Calculated properties

| Compound | Space group | Case | Theory | Result |
|---|---|---|---|---|
| CaTaN2 | R-3m | (10-14) surface | r2SCAN | r2SCAN-calculated energy of nondissociative adsorption of NH₃ -0.60 eV |
| rhombohedral Ca₄Ga₂As₂S₃ | R-3m, rhombohedral | - | r2SCAN | average volume per atom 23 Å³ per atom |
| monoclinic Ca₂MgScAlSiS₈ | P2₁/m, monoclinic | - | r2SCAN | ΔH_f -1.8 eV per atom |
| monoclinic La₃O₃(O₂)₂ | P2₁/m, monoclinic | - | r2SCAN | ΔH_f -2.8 eV per atom |
| LaCu2Si2 | I4/mmm | (103) surface | r2SCAN | surface energy 1.2 J m-2 |
| tetragonal Zn₂AlPN₄ | I-4, tetragonal | - | r2SCAN | ε_∞ (r2SCAN) 4.83 |
| orthorhombic Pt₂GeSi | Pmn2₁, orthorhombic | - | r2SCAN | bulk modulus B_0 173 GPa |
| tetragonal CsIr₄Al₃Ge | P4/nmm, tetragonal | - | r²SCAN+rVV10 | ΔH_f -0.7 eV per atom |
| CrZr30TiO15N33 | P1 | - | r2SCAN | density 5.69 g/cm3; formation energy with respect to competing phases 39 meV per atom; cohesive energy per atom 7.04 eV per atom |
| cubic Rh₂Th₂O₇ | Fd-3m, cubic | - | r2SCAN | average volume per atom 13 Å³ per atom |
| orthorhombic RbAsSeS₅ | Pmn2₁, orthorhombic | - | r²SCAN+rVV10 | Wulff shape flatness 1.08 |
| hexagonal Tl₃TaO₄ | P6₃, hexagonal | - | r2SCAN | bulk modulus B_0 6 GPa |
| Th2GeSe | I41/amd | (105) surface | r²SCAN+rVV10 | WF 3.0 eV |
| triclinic Lu₈Nb₈O₃₁ | P1, triclinic | - | a fit to the RPA's screening (on r²SCAN's bands) | inverse screening radius 1.42 Å⁻¹ |
| trigonal AlSiTe₃ | P-31m, trigonal | - | r²SCAN+rVV10 | bulk modulus B_0 30 GPa |
| Cs6PdI4 | R-3c | (10-10) surface | r²SCAN+rVV10 | surface energy 0.2 J m-2 |
| kyanite-type Al₂GeO₅ | - | - | r2SCAN | ΔH_f -2.8 eV per atom |
| cubic NiPtAl₂ | Fm-3m, cubic | (110) face, nonmagnetic calculation | r2SCAN | surface energy 1.4 J m-2 |
| orthorhombic MoIr | Pmma, orthorhombic | - | r2SCAN | average formation energy E_f for a vacancy set 3.08 eV |
| CaHf8O17 | R3 | - | r2SCAN | average volume per atom 11 Å³ per atom |
| hexagonal Zr₆RuSn₂ | P-62m, hexagonal | - | r2SCAN | ΔH_f -0.5 eV per atom |
| monoclinic LiMgCdGaO₄ | Pc, monoclinic | - | r2SCAN | density 4.69 g/cm3; formation energy with respect to competing phases 47 meV per atom; cohesive energy per atom 4.42 eV per atom |
| TlBi8Ga14IrO36 | P2 | - | r²SCANh | calculated band gap E_g 2.2 eV |
| tetragonal Cs₄Mg₃F₁₀ | I4/mmm, tetragonal | - | r²SCAN+rVV10 | net magnetic moment μ 0.0 μ_B/atom |
| tetragonal Hf₂Sb | I4/mmm, tetragonal | - | PBEsol | net magnetic moment μ 0.0 μ_B/atom |
| monoclinic Mn₂Fe₆GeAs₇ | Pm, monoclinic | - | r2SCAN | maximum on-site magnetic moment 3.07 Bohr magnetons; μ_0M 0.00 T; magnitude of the spin polarization at the Fermi level 0.00 %; ferromagnetic stabilization energy relative to the lowest competing magnetic order -46 meV per magnetic atom |
| monoclinic TlCa₅Co₂(SeO₃)₈ | C2, monoclinic | - | r²SCAN+U | density 3.92 g/cm3; formation energy with respect to competing phases 11 meV per atom |
| monoclinic NaAgSc₂O₄ | P2/m, monoclinic | - | r²SCAN+rVV10 | average volume per atom 12 Å³ per atom |
| tetragonal BaBeTe₂ | I-42d, tetragonal | - | r2SCAN | calculated band gap E_g 1.4 eV |
| hexagonal Ca₂CuAsTe | P6₃/mmc, hexagonal | - | r²SCAN+rVV10 | average volume per atom 24 Å³ per atom |
| trigonal Fe₂Ag₃B | P-3m1, trigonal | (0001) face | r2SCAN | surface energy 0.9 J m-2 |
| trigonal PbBi₄S₇ | P-3m1, trigonal | - | HSE06 with spin-orbit coupling | calculated band gap E_g 0.6 eV |